Computed values

HSE06 on r2SCAN+rVV10 geometries predicts that an SnS-type monolayer of SnS (at -2% biaxial strain, relaxed from a polar start) (remark: not checked against measurements) has a 2D electric polarization in the plane of the sheet of 321 pC/m and a Z_eff per metal atom over its polar displacement of 4.5 e.

r2SCAN+rVV10 gives the reaction GeH4(g) + Cl* → H* + GeH3Cl(g) (exchange with a surface group; the two bonds swap partners) at a surface Si atom on Cl-terminated Si(001)-(2×1) with a subsurface P neighbour (one atom, just below the reaction site) (2.36 nm² cell) (remark: not checked against measurements; a lower path may exist) an activation energy with respect to the adsorbed reactant of 1.55 eV, a transition state energy with respect to the isolated reactants of 1.41 eV and a reverse barrier from the adsorbed products of 1.03 eV.

RPBE-D3//r2SCAN+rVV10 predicts that HfI4 adsorbed on hydroxylated anatase TiO2(001) with 4.7 × 10¹⁴ terminal OH per cm² (coverage 0.78 per nm², intact) (remark: not checked against measurements; the real surface's reconstruction is left out) has a binding energy to the surface (negative if bound) of -0.78 eV.

B2GP-PLYP-D3(BJ)//ωB97X-D3(BJ) predicts that the gas-phase ion-pair dissociation e⁻ + AlCl(NH3) → Al(NH3)⁺ + Cl⁻ + e⁻ (remark: not checked against measurements) has a thermochemical onset at 0 K of 6.47 eV.

HSE06 ΔSCF predicts that a C atom (bonded to 1 C at 1.52 Å and 3 Si at 1.95 to 2.01 Å; 1.5 Å from the defect's centre; 1.3 Å into the 4H-SiC from the interface at the Si face (0001) of 4H-SiC) at a C dangling bond (backed by three C, a C on a Si site of the top layer) (charge +1; 1.2 Å into the 4H-SiC from the interface at the Si face (0001) of 4H-SiC) in a stack of polar-face SiO2/4H-SiC interface model 4 (remark: atoms' shifts narrowly missed their lab check; one small model of the interface) has an EB(C 1s, with defect) − EB(C 1s, same atom without defect) of 1.02 eV.

DFT (PBEsol) gives the polar Pca2₁ phase of Hf0.5Zr0.5O2 with 6.25 cat.% Gd and compensating vacancies on 1.56% of O sites ((001) film at 0% biaxial strain, one quasi-random Hf15Zr15Gd2O63 cell, uniform polarization reversal through the tetragonal structure) (remark: not checked against measurements) a polarisation switching barrier of 47.1 meV per formula unit, a ΔE between final and initial polarization states, E_final − E_initial, with dopants kept on their original sites of 19.4 meV per formula unit and a Ps along c (ΔP/2) of 49.0 μC cm⁻².

transition-state theory on optB88-vdW//r2SCAN+rVV10 predicts that methoxytrimethylsilane adsorbed on clean Mo(110) (1.12 nm² cell, gas at 10 Pa) (remark: not checked against measurements) has a log10 of the equilibrium site occupancy (fraction of sites) by the intact molecule at 250 °C, neglecting reactions of -5.4.

r2SCAN-D4//ωB97X-D3(BJ) predicts that the gas-phase dissociative ionization e⁻ + MoCl2I → MoClI⁺ + Cl + 2 e⁻ (remark: not checked against measurements) has a thermochemical onset at 0 K of 12.24 eV.

r2SCAN+rVV10 predicts that the reaction Si-N + H2 → Si-H + H-N of one molecule with one Si-N bond in amorphous Si2N2O (at one 1.75 Å bond picked as typical, with the attacked Si bonded to 1 O and 3 N, and the leaving N to 3 Si at angles of 119° and 132° to the bond, at the transition state) (remark: a learned potential made the glass; other bonds change too; the highest of 2 saddles) has a Bader charge on Si at the site of attack of 3.10 e, an AIM charge on the departing nitrogen atom of -2.13 e, a Bader charge of the molecule-derived attacking H of -0.59 e and a net Bader charge on the transferring H of 0.36 e.

r2SCAN ΔSCF predicts that a Zn atom (neighbours O at 1.89, 1.94, 1.97 and 2.03 Å; nearest metal Zn at 2.88 Å) in amorphous indium gallium zinc oxide with an atomic ratio of In:Ga:Zn = 4:1:1 (defect-free, quenched sample 2) (remark: not checked against measurements; a learned potential made the glass) has a Zn 2p core-level binding energy shift relative to the Zn average in the defect-free film of -0.34 eV.

r2SCAN+rVV10 gives monoclinic (P21/c) ZrO2 with Gd on 6.25% of the cation sites, Ti on 3.12% of the cation sites and compensating vacancies on 1.56% of the O sites (stress-free, one quasi-random Zr29Gd2TiO63 cell) an average clamped static dielectric constant of 19.9, a lowest principal low-frequency permittivity at constant strain, electronic plus ionic of 16.9, an intermediate principal static dielectric constant at constant strain of 20.6 and a largest principal static relative permittivity ε^S of 22.3.

rev-vdW-DF2//r2SCAN+rVV10 gives the reaction CH(CH3)2* → H* + C3H6(g) (β-hydride elimination; the group's β H atom goes to a surface Si atom that is two bonds from its site) at the two atoms of one dimer (Si-CH(CH3)2 and Si-H) on otherwise clean Si(001)-2×1 (2.36 nm² cell) (remark: not checked against measurements; a state with two lone dangling bonds may have a lower, spin-polarized form) an energy of reaction to the separated products of 1.89 eV, a ΔE_rxn (adsorbed products, before desorption) of 1.02 eV and an energy cost of desorbing the gaseous product from the surface of 0.88 eV.